With rev-vdW-DF2, we obtain for the band of the symmetric N-H stretch of weakly hydrogen-bonded NH2 bonded to Si (one mode per cell) at the reacting site after the step N-H* + Hf(NEtMe)4 → N-Hf(NEtMe)3* + HNEtMe on (0001)-oriented β-Si3N4 with 6.0 NH2 and 6.0 NH surface species per nm² (cell area 1.5 nm²) (remark: the product may have lower forms) an average length of the stretching bonds of 1.021 Å.
Calculations on the band of the O-H stretch of weakly hydrogen-bonded OH bonded to Si (2 modes per cell) at the reacting site before the step O-MoCl4* + BEt3 → O-MoEtCl3* + BEt2Cl (earlier: MoCl5 binds at O-H and loses Cl as HCl) on (101) surface of α-cristobalite SiO2 with 4.9 Q³ silanols/nm² (cell area 1.6 nm²) with rev-vdW-DF2 yield an average length of the stretching bonds of 0.980 Å.